{"formula": "clean Al(111) + 3.6 F/nm²", "case": "recoil ejection of AlF from the surface, single trajectory, E_recoil = 4.942 eV, whole-group kick of AlF (shared ligands counted) outward along the surface normal, 8 Al-Al + 1 F-Al anchoring bonds, Al depth 3.72 Å below the highest atom, 0.83 nm² cell at 0 K", "xc": "r2SCAN molecular dynamics", "force on AlF at 13.07 fs (positive back toward the surface) [eV/Å]": 1.98, "force on AlF at 23.79 fs (positive back toward the surface) [eV/Å]": 2.67, "force on AlF at 39.96 fs (positive back toward the surface) [eV/Å]": 1.89, "force on AlF at 57.89 fs (positive back toward the surface) [eV/Å]": 1.26, "force on AlF at 84.41 fs (positive back toward the surface) [eV/Å]": 0.80, "force on AlF at 113.47 fs (positive back toward the surface) [eV/Å]": 0.56}